First-principles data

Task: estimate the LDA result for SnSi5Ge6 (Pm, no. 6) (-0.8% uniaxial strain along [100]) (remark: doubtful: the gap is so narrow that the bands may be inverted).
Answer: electron effective mass m* 0.26 m₀

Task: estimate the PBE result for YGaAl2N4 (P3m1, no. 156).
Answer: electron effective mass m* 0.22 m₀

Task: estimate the r2SCAN result for NaCa4AsO3 (P-6m2, no. 187).
Answer: electron effective mass m* 0.37 m₀

Q: What does r2SCAN give for Zn6SeTe5 (P3m1) (+1% uniaxial strain along [1-100])?
A: The electron effective mass m* is 0.17 m₀.

Task: estimate the SCAN result for GaAlAsSb (P3m1) (-1% biaxial strain in the (0001) plane).
Answer: electron effective mass m* 0.40 m₀

Q: What does PBEsol give for ordered Hf0.5Zr0.5O2 (Pban, no. 50)?
A: The electron effective mass m* is 0.82 m₀.

Q: What does r2SCAN give for Sc2Ti2O7 (C2/m) (+1.5% uniaxial strain along [100])?
A: The electron effective mass m* is 3.14 m₀.

Q: What does LDA give for WSeTe (P63mc, no. 186)?
A: The electron effective mass m* is 0.42 m₀.